Calculated properties

| Formula | Space group | System | Method | Remark | Result |
|---|---|---|---|---|---|
| RuIr2Co | - | (100) film, about 8 Å thick ({110} on the underlying tetragonal axes) | GGA-PBEsol | doubtful | lattice constant a 3.725 Å; lattice constant b 7.463 Å; mean distance to the nearest neighbour 2.538 Å; height between the outermost atoms 5.484 Å |
| WMo₂Co₂ intermetallic | I4mm | (110) surface, t_film = 8.8 Å | r²SCAN | doubtful | work function 4.9 eV |
| ordered Sn₀.₁₂₅Ge₀.₈₁₂₅Si₀.₀₆₂₅ | Cm | neutral native Ge interstitial, simulation box of 32 atoms | GGA-PBEsol | doubtful: it relaxed to a cell whose proportions differ from the given one's by over 8% | density of states within about 0.4 eV of the Fermi level 0.157 states/eV per atom |
| W4STe7 | P3m1 | - | HSEsol | - | calculated widest gap near the Fermi level 0.458 eV; calculated gap between filled and empty levels 0.458 eV |